amorphous HfO2 on amorphous InGaZnO4, Ga atom (bonded to 3 O at 1.91 to 2.00 Å and 1 In at 2.96 Å; 1.6 Å from the defect's centre; 6.6 Å into the amorphous InGaZnO4 from the other interface) at an O vacancy (charge 0; 6.5 Å into the amorphous InGaZnO4 from the interface) in a stack; hybrid DFT (HSE06) (remark: one small model of the interface); ground-state Ga partial charge from intrinsic atomic orbitals 0.63 e
HfO₂/GaN(0001), Ga atom (bonded to 4 N at 1.86 to 2.05 Å; 1.9 Å from the defect's centre; 1.5 Å into the GaN from the interface at the N face (000-1) of GaN) at an N dangling bond (backed by three Ga) (charge -1; 1.1 Å into the GaN from the interface at the N face (000-1) of GaN) in a stack; hybrid DFT (HSE06) (remark: one small model of the interface); ground-state Ga partial charge from intrinsic atomic orbitals 0.81 e